Simulation summary

compound	system	functional	remark	transition level below conduction band (+1/-1) [eV]	transition level above valence band (+1/-1) [eV]
N on O's site in amorphous InGaZnO4 of low density (5.24 g/cm³)	at an O site originally bonded to Ga at 1.86 Å, Ga at 1.88 Å, Zn at 2.04 Å	HISS	a learned potential made the glass; not checked against measurements, and a related check on crystals missed; one site in one model	1.40	2.13